Computed values

Calculations on YScCu (P4/nmm) with PBEsol yield a mean density of states in a window of roughly ±0.2 eV centred on EF of 1.229 states/eV per atom, a Voigt–Reuss–Hill shear modulus of 20.98 GPa, a polycrystalline Young's modulus (Hill) of 57.00 GPa, a stiffness matrix element C11 of 82.11 GPa, a stiffness matrix element C12 of 58.75 GPa and a stiffness matrix element C13 of 53.85 GPa. With HSE06, we obtain for Zr4Fe2Ni2Bi3Sb (C2) an E_f of -0.36 eV per atom.